First-principles data

Zr₃PtPdNiAl₃ (P6̄2c) by HSE06 (remark: doubtful: it includes the strain energy of another functional's geometry) → E − E(P6̄ ordering) -3.978 meV atom⁻¹